AsCa$_4$CsO$_3$ (space group P-6m2) | PBE | volume: 25.9 Å³ per atom
B$_2$NSb (space group P3m1) | PBE | volume: 12.2 Å³ per atom